Simulation summary

Crystal; System; Functional; Remark; Electric quadrupole interaction constant C_Q(⁶⁷Zn) [MHz]
amorphous InGaZnO4 of low density (5.53 g/cm³); "Zn atom (bonded to 3 O; to 4 O without the defect; 2.55 Å from the defect) at interstitial H (charge -1; as a hydroxyl; nearest metals Ga at 2.3 Å, Zn at 2.6 Å, In at 2.8 Å, In at 2.8 Å and Zn at 2.9 Å)"; HSE06 on r2SCAN geometries; "such values missed their lab check; a learned potential made the glass; it may ionize in a larger cell; metals trap two of the electrons, and in HSE06 such forms are almost never as stable as charge +1; includes a lasting rearrangement of the glass; the sign means little, as η is near 1"; -45.9